Simulation summary

DFT (PBEsol) predicts that ZrCrN<sub>2</sub> in P4/mmm, tetragonal (remark: without LO-TO splitting) has a top optical phonon of 570 cm⁻¹.

DFT (r2SCAN) predicts that ordered Mg<sub>0.5</sub>Zn<sub>0.5</sub> in Fd-3m, cubic (remark: without LO-TO splitting) has a top optical phonon of 287 cm⁻¹.